Computed values

Calculations on the gas-phase reaction Al(CH3O)Cl2 → Al(CH3O)Cl + Cl with a collision-limit estimate on r²SCAN-D4//PBE0-D3(BJ) with Lindemann falloff (remark: not checked against measurements) yield a log₁₀ k_ub (s⁻¹), upper bound at T = 300 °C and p(N₂) = 100 Pa of -26.9.